Computed values

RuIn2 in P4/mmm, V_In⁰, 24-atom cell, In-rich
functional: r²SCAN+D3(BJ)
E_form: 2.4 eV

Co8Ni in I4/mmm, C_i⁰, 27-atom cell, Ni-rich
functional: SCAN+rVV10
remark: doubtful: it includes the strain energy of another functional's geometry
E_form: 2.0 eV

Mg3Cd2Zn2O7 in Cm, neutral Cd-on-Zn antisite (site 2 of 2), 42-atom cell, from the pure elements
functional: HSE06 hybrid DFT
remark: doubtful: it includes the strain energy of another functional's geometry
E_form: 1.2 eV

HfTiMoSi6 in P2, Si_Ti⁰, 36-atom cell, from the pure elements
functional: BEEF-vdW
remark: doubtful: it includes the strain energy of another functional's geometry
E_form: 4.4 eV

Zr2TiNi4Sb4 in I-42m, neutral Ti-on-Zr antisite, 33-atom cell, from the pure elements
functional: r²SCAN+rVV10
remark: doubtful: it includes the strain energy of another functional's geometry
E_form: 0.4 eV

Sr3Ag2 in R-3, V_Sr⁰ (14-fold site), 30-atom cell, Ag-rich
functional: MACE-MPA-0 (machine-learned potential)
E_form: 0.5 eV

Mg2Pb3S4Se in C2/m, neutral Mg-on-Pb antisite (next to 3 S and 3 Se), 30-atom cell, from the pure elements
functional: r2SCAN meta-GGA
E_form: -1.7 eV

GaAl5PAs5 in R3, Al_As⁰ (site 2 of 3), 24-atom cell, from the pure elements
functional: DFT (PBEsol)
E_form: 3.3 eV

Fe4PdNi7 in P-1, V_Ni⁰ (site 1 of 4), 24-atom cell, from the pure elements
functional: r2SCAN meta-GGA
E_form: 1.5 eV

Ca2Rh3As in R-3m, B_i⁰, 24-atom cell, from the pure elements
functional: r2SCAN meta-GGA
E_form: 1.5 eV

LaPdIn4Ga2 in P4/mmm, O_i⁰, 32-atom cell, from the pure elements
functional: r²SCAN+D3(BJ)
E_form: -2.7 eV

Cd5Zn3Se6Te2 in R3m, Cd_Te⁰ (next to 4 Cd), 48-atom cell, from the pure elements
functional: optB88-vdW
remark: doubtful: it includes the strain energy of another functional's geometry
E_form: 1.8 eV

Ca4RhPd3 in P4/mmm, Rh_Pd⁰ (site 1 of 3), 32-atom cell, from the pure elements
functional: SG4
remark: doubtful: it includes the strain energy of another functional's geometry
E_form: 0.9 eV

TlCuSe in P4/nmm, F_i⁰, 24-atom cell, from the pure elements
functional: DFT-LDA
remark: doubtful: it includes the strain energy of another functional's geometry
E_form: -3.3 eV

Ba3Ca in P4/mmm, Ba_Ca⁰, 32-atom cell, Ca-rich
functional: PET-OMAD-S (machine-learned potential)
E_form: -0.1 eV

AgBiW2O8 in C2/m, Bi_i⁰, 24-atom cell, from the pure elements
functional: HSE06 hybrid DFT
remark: doubtful: it includes the strain energy of another functional's geometry
E_form: 4.4 eV